## magnesium bromide [#164]
r2SCAN+rVV10 and r2SCAN results
frequency of the strongest IR mode: 208 cm^-1
intensity of the strongest IR band: 503 km/mol
total integrated IR intensity: 616 km/mol
maximum polar LO phonon wavenumber: 340 cm^-1

## Al2Si2O7 [#12]
r²SCAN results
frequency of the strongest IR mode: 917 cm^-1
intensity of the strongest IR band: 1545 km/mol
total integrated IR intensity: 9513 km/mol
maximum polar LO phonon wavenumber: 1354 cm^-1

## NiMnTi2O6 [R3]
r2SCAN+U and HSE06 results
frequency of the strongest IR mode: 297 cm^-1
intensity of the strongest IR band: 3216 km/mol
total integrated IR intensity: 11681 km/mol
maximum polar LO phonon wavenumber: 773 cm^-1

## barium indium niobate [#225]
r²SCAN results
frequency of the strongest IR mode: 560 cm^-1
intensity of the strongest IR band: 4287 km/mol
total integrated IR intensity: 11663 km/mol
maximum polar LO phonon wavenumber: 712 cm^-1

## VCrF6 [#148]
r2SCAN+U and HSE06 results
frequency of the strongest IR mode: 519 cm^-1
intensity of the strongest IR band: 1825 km/mol
total integrated IR intensity: 3441 km/mol
maximum polar LO phonon wavenumber: 706 cm^-1

## Cs2Au2Se3 [C2/c]
r2SCAN+rVV10 and r2SCAN results
frequency of the strongest IR mode: 229 cm^-1
intensity of the strongest IR band: 54.9 km/mol
total integrated IR intensity: 239 km/mol
maximum polar LO phonon wavenumber: 247 cm^-1

## In2ZnTe3Se [#1]
r2SCAN+rVV10 and r2SCAN results
frequency of the strongest IR mode: 168 cm^-1
intensity of the strongest IR band: 184 km/mol
total integrated IR intensity: 1054 km/mol
maximum polar LO phonon wavenumber: 213 cm^-1

## ZnSr2AsP [#36]
r2SCAN+rVV10 and r2SCAN results
frequency of the strongest IR mode: 234 cm^-1
intensity of the strongest IR band: 361 km/mol
total integrated IR intensity: 1846 km/mol
maximum polar LO phonon wavenumber: 278 cm^-1

## potassium bichromate [#15]
r²SCAN results
frequency of the strongest IR mode: 787 cm^-1
intensity of the strongest IR band: 1494 km/mol
total integrated IR intensity: 4502 km/mol
maximum polar LO phonon wavenumber: 1046 cm^-1

## HgZnS2 [Pmn21]
r²SCAN results
frequency of the strongest IR mode: 230 cm^-1
intensity of the strongest IR band: 397 km/mol
total integrated IR intensity: 1333 km/mol
maximum polar LO phonon wavenumber: 326 cm^-1

## Fe2O5P [#15]
r2SCAN+U and PBEsol+U results
frequency of the strongest IR mode: 1046 cm^-1
intensity of the strongest IR band: 1398 km/mol
total integrated IR intensity: 8679 km/mol
maximum polar LO phonon wavenumber: 1095 cm^-1

## delafossite silver aluminum oxide [#166]
r²SCAN results
frequency of the strongest IR mode: 481 cm^-1
intensity of the strongest IR band: 1655 km/mol
total integrated IR intensity: 2762 km/mol
maximum polar LO phonon wavenumber: 820 cm^-1